{"compound": "amorphous oxide of Ga and Zn in the atomic ratio 1:2", "system": "O atom (bonded to 2 Ga and 1 Zn; to 2 Ga and 2 Zn without the defect; 3.10 Å from the defect) at interstitial H (charge -1; as a hydroxyl; nearest metals Ga at 2.5 Å, Zn at 2.6 Å, Zn at 2.7 Å, Zn at 2.8 Å and Ga at 2.8 Å)", "method": "r2SCAN", "remark": "such values missed their lab check; a learned potential made the glass; metals trap two of the electrons, and in HSE06 such forms are almost never as stable as charge +1; the sign means little, as η is near 1", "¹⁷O quadrupole coupling constant (C_Q) [MHz]": -3.37, "η (EFG)": 0.96}